First-principles data

1. GaAsO4 in C2/m: CHGNet 0.3.0+D3(BJ) (machine-learned potential) (remark: doubtful: it relaxed to a cell whose proportions differ from the given one's by over 8%) shear modulus (Hill average) 42.62 GPa, Young's modulus (Hill average) 116.9 GPa, Poisson's ratio (Hill average) 0.371, longitudinal speed of sound in a polycrystal 6.391 km/s, transverse speed of sound in a polycrystal 2.895 km/s, elastic Debye temperature 432.4 K
2. Mo4AlRuN2 in No. 187, uniaxially strained by -0.5% along [11-20]: DFT (r2SCAN) lattice constant c 14.61 Å, density 8.896 g/cm³, mean distance to the nearest neighbour 2.304 Å, shortest distance from N to its first shell of neighbours 2.139 Å, longest distance from N to its first shell of neighbours 2.190 Å, mean transverse strain 0.198 %
3. La2PdPtAu2Al4 in No. 38: HSE03+SOC computed band gap 0.00 eV
4. BaGe7P12 in No. 148: MACE-MPA-0 (machine-learned potential) energy of formation -0.15 eV/atom
5. Ni5GeSi in No. 123: hybrid DFT (HSE06) (remark: doubtful: it includes the strain energy of another functional's geometry) energy of formation -0.37 eV/atom
6. hcp Ru in P63/mmc, -1.6% biaxial strain in the (0001) plane: EAM (force field) energy relative to the unstrained cell 16.89 meV/atom, mean in-plane stress, positive in tension -13.14 GPa
7. CsCaBiBr6 in No. 162: PET-OMAD-S (machine-learned potential) volume 39.1 Å³/atom
8. Mg2Pt2ZnIn in No. 115, pressure: 2 GPa: MACE-MPA-0 (machine-learned potential) volume 19.8 Å³/atom
9. Ca2VO4 in No. 122, ↑↓↑↓ spin stacking of (001) planes: hybrid DFT (HSE06) computed smallest direct gap 2.884 eV, largest spin moment on one atom 0.920 μB, median energy of the optical transitions 10.25 eV
10. ordered Sn0.25Ge0.25Si0.5O2 in No. 6, using the TiGeSi2O8 cell parameters: DFT-PBEsol mean electron mass 0.38 m_e
11. NaBiHf2O6 in No. 12: MACE-MPA-0 (machine-learned potential) (remark: without LO-TO splitting) top optical phonon 747 cm-1
12. FeCo3Si2 in No. 12: hybrid DFT (HSE06) (remark: doubtful) volume 10.9 Å³/atom
13. ordered PbSe0.5S0.5 in No. 123, (001)-plane biaxial strain: -0.75%: DFT (LDA) energy relative to the unstrained cell 1.587 meV/atom, mean in-plane stress, positive in tension -1.294 GPa
14. TiRuAs2O8 in Amm2: SevenNet-0 (machine-learned potential) (remark: without LO-TO splitting) top optical phonon 846 cm-1
15. TaWTiS6 in No. 8: r²SCAN+D3(BJ) volume 18.8 Å³/atom
16. NaSr4Ta3O12 in No. 229: MN12-SX computed band gap 4.94 eV